Calculations on the gas-phase reaction ZnCl(hfac) → ZnCl + hfac (hfac: hexafluoroacetylacetonato) with ωB97M(2)//PBE0-D3(BJ) (remark: not checked against measurements) yield a bond dissociation enthalpy (BDE) at 298 K of 420.0 kJ mol⁻¹.